Computed values

r2SCAN+rVV10 with HSE06 band edges run on tetragonal WSi2(110)/tetragonal BaO2(001) Schottky contact (remark: this method failed a lab check: a barrier's change between two metals on one substrate) finished: Schottky barrier height for electrons = 1.89 eV, Schottky barrier height for holes = 1.97 eV
r2SCAN+rVV10 with HSE06 band edges run on hexagonal Ti(0001)/tetragonal Ba2CaWO6(101) Schottky contact (remark: this method failed a lab check: a barrier's change between two metals on one substrate) finished: Schottky barrier height for electrons = 0.0422 eV, Schottky barrier height for holes = 4.20 eV
r2SCAN+rVV10 with HSE06 band edges run on MoSSe monolayer (S side down) on a ZrSiSe electrode (remark: this method failed a lab check: a barrier's change between two contacts, against spectra) finished: Schottky barrier height for electrons = 0.621 eV, Schottky barrier height for holes = 1.33 eV
r2SCAN+rVV10 with HSE06 band edges run on trigonal Ag2F(10-10)/defect chalcopyrite ZnAl2Se4(100) Schottky contact (remark: this method failed a lab check: a barrier's change between two metals on one substrate) finished: Schottky barrier height for electrons = 0.947 eV, Schottky barrier height for holes = 2.28 eV
r2SCAN with HSE06 band edges run on InP(110) contacted by CoSi (remark: this method failed a lab check: a barrier's change between two contacts on one III–V crystal; this method failed a lab check: a barrier's change between two nitrides or other such compounds on Si or Ge) finished: Schottky barrier height for electrons = 0.277 eV, Schottky barrier height for holes = 1.06 eV
r2SCAN+rVV10 with HSE06 band edges run on body-centered cubic V(100)/orthorhombic Ba2In2O5(100) Schottky contact (remark: this method failed a lab check: a barrier's change between two metals on one substrate) finished: Schottky barrier height for electrons = 1.42 eV, Schottky barrier height for holes = 0.757 eV
r2SCAN+rVV10 with HSE06 band edges run on antimonene monolayer on a HfN(100) electrode (remark: this method failed a lab check: a barrier's change between two contacts, against spectra) finished: Schottky barrier height for electrons = 0.632 eV, Schottky barrier height for holes = 0.837 eV
r2SCAN with HSE06 band edges run on Mg on GaP(001) (remark: this method failed a lab check: a barrier's change between two contacts on one III–V crystal; this method failed a lab check: a barrier's change between two nitrides or other such compounds on Si or Ge) finished: Schottky barrier height for electrons = 0.841 eV, Schottky barrier height for holes = 1.39 eV; vs observed: Mg on GaP: Schottky barrier for electrons 1.04 eV (300 K, n-type; average where reported values spread)
r2SCAN+rVV10 with HSE06 band edges run on TiS3 monolayer on a Ti3C2Cl2 electrode (remark: this method failed a lab check: a barrier's change between two contacts, against spectra) finished: Schottky barrier height for electrons = 0.340 eV, Schottky barrier height for holes = 0.775 eV
r2SCAN+rVV10 with HSE06 band edges run on face-centered cubic Au(100)/4H SiC(10-10) Schottky contact (remark: this method failed a lab check: a barrier's change between two metals on one substrate) finished: Schottky barrier height for electrons = 1.86 eV, Schottky barrier height for holes = 1.28 eV
r2SCAN+rVV10 with HSE06 band edges run on cubic FeCo(110)/tetragonal CaHCl(001) Schottky contact (remark: this method failed a lab check: a barrier's change between two metals on one substrate) finished: Schottky barrier height for electrons = 1.73 eV, Schottky barrier height for holes = 3.19 eV
r2SCAN+rVV10 with HSE06 band edges run on orthorhombic SrSn(001)/cubic CdS(110) Schottky contact (remark: this method failed a lab check: a barrier's change between two metals on one substrate) finished: Schottky barrier height for electrons = 0.675 eV, Schottky barrier height for holes = 1.44 eV
r2SCAN+rVV10 with HSE06 band edges run on AlF3(01−12)/Ni(111) interface finished: Schottky barrier height for electrons = 2.25 eV
r2SCAN+rVV10 with HSE06 band edges run on Cmcm TiSi2(010) on P213 RuGe(100) (remark: this method failed a lab check: a barrier's change between two metals on one substrate) finished: Schottky barrier height for electrons = 0.346 eV, Schottky barrier height for holes = 0.204 eV
r2SCAN+rVV10 with HSE06 band edges run on Fm-3m Ag(100) on R3m InSe(0001) (remark: this method failed a lab check: a barrier's change between two metals on one substrate) finished: Schottky barrier height for electrons = -0.239 eV, Schottky barrier height for holes = 1.36 eV
r2SCAN+rVV10 with HSE06 band edges run on hexagonal AuSn(0001)/cubic SrTiO3(110) Schottky contact (remark: this method failed a lab check: a barrier's change between two metals on one substrate) finished: Schottky barrier height for electrons = 0.141 eV, Schottky barrier height for holes = 3.19 eV
r2SCAN+rVV10 with HSE06 band edges run on tetragonal Ni3P(110)/rhombohedral Y6WO12(10-11) Schottky contact (remark: this method failed a lab check: a barrier's change between two metals on one substrate) finished: Schottky barrier height for electrons = 1.09 eV, Schottky barrier height for holes = 3.33 eV
r2SCAN+rVV10 with HSE06 band edges run on hexagonal Nb4AlC3(0001)/orthorhombic InPO4(112) Schottky contact (remark: this method failed a lab check: a barrier's change between two metals on one substrate) finished: Schottky barrier height for electrons = 0.560 eV, Schottky barrier height for holes = 3.97 eV
r2SCAN+rVV10 with HSE06 band edges run on D8m W5Si3(100)/cubic SrSe(100) Schottky contact (remark: this method failed a lab check: a barrier's change between two metals on one substrate) finished: Schottky barrier height for electrons = 1.25 eV, Schottky barrier height for holes = 1.69 eV
r2SCAN+rVV10 with HSE06 band edges run on rutile-structured SiO2(110)/Sn(100) interface finished: Schottky barrier height for electrons = 3.31 eV
r2SCAN+rVV10 with HSE06 band edges run on hexagonal Zr(10-10)/monoclinic HfSe3(001) Schottky contact (remark: this method failed a lab check: a barrier's change between two metals on one substrate) finished: Schottky barrier height for electrons = -0.0690 eV, Schottky barrier height for holes = 0.896 eV
r2SCAN with HSE06 band edges run on Cd2SeTe(110) contacted by TiGe2 (remark: this method failed a lab check: a barrier's change between two contacts on one III–V crystal; this method failed a lab check: a barrier's change between two nitrides or other such compounds on Si or Ge) finished: Schottky barrier height for electrons = -0.143 eV, Schottky barrier height for holes = 1.24 eV
r2SCAN+rVV10 with HSE06 band edges run on P6/mmm YGa2(10-11) on F-43m BAs(110) (remark: this method failed a lab check: a barrier's change between two metals on one substrate) finished: Schottky barrier height for electrons = 1.44 eV, Schottky barrier height for holes = 0.315 eV
r2SCAN+rVV10 with HSE06 band edges run on fcc Cu(100)/sulvanite-type Cu3VSe4(100) Schottky contact (remark: this method failed a lab check: a barrier's change between two metals on one substrate) finished: Schottky barrier height for electrons = 0.473 eV, Schottky barrier height for holes = 1.22 eV